GeS₂ glass, reaction Ge-S + H2S → Ge-SH + H-S of one molecule with one Ge-S bond, at a typical Ge–S–Ge linkage of 98°, breaking bond 2.21 Å, target Ge bonded to 4 S, leaving S to 2 Ge
functional: r²SCAN+rVV10
remark: barely checked against measurements; a learned potential made the glass; probably about 0.2 eV too low, to judge by coupled cluster on molecules
barrier height ΔE‡ relative to the infinitely separated molecule and glass: 1.36 eV
E_TS − E(lowest state of the molecule beside the bond): 1.04 eV

dried amorphous SiO2, with strained, exposed Si and 1.4 free OH per nm², reaction O-H* + WF6 → O-WF5* + HF (first ligand exchange), periodic cell with a 1.45 nm² cross section
functional: HSE06-D3(BJ)//r²SCAN+rVV10
remark: r2SCAN+rVV10 missed its lab check on barriers; one patch of a glass that a learned potential made
transition-state energy relative to the separated reactants: 0.33 eV
E_a,rev (from adsorbed products): 1.16 eV

β-Si₃N₄(101̄0) with a mixed termination of 4.5 NH₂ nm⁻² and 4.5 NH nm⁻², etch step (*N)3Si(NH2) + HF(g) + H2O(g) → (*N)3SiF + H2O(g) + NH3(g) (HF replacing NH2, with H2O as the proton's relay), periodic slab with a lateral area of 1.32 nm²
functional: HSE06-D3(BJ)//r²SCAN+rVV10 with a CCSD(T) cluster correction
remark: r2SCAN+rVV10 missed its lab check on barriers
transition-state energy relative to the separated reactants: -0.66 eV
reverse barrier height measured from the adsorbed product state: 1.25 eV

a-SiC:H with 42 at.% H (modeled as Si₄₀C₄₄H₆₀), reaction Si-C + HCl → Si-Cl + H-C of one molecule with one Si-C bond, at a representative 1.92 Å Si–C bond, with the attacked Si coordinated by 4 C, and the leaving C by 2 H and 2 Si at 103°, 109° and 120° to that bond
functional: PBE0-D3(BJ) on r²SCAN+rVV10 geometries
remark: barely checked against measurements; the glass is a bond-switching model; probably about 0.2 eV too low, to judge by coupled cluster on molecules
barrier height ΔE‡ relative to the infinitely separated molecule and glass: 2.62 eV
E_TS − E(lowest state of the molecule beside the bond): 0.47 eV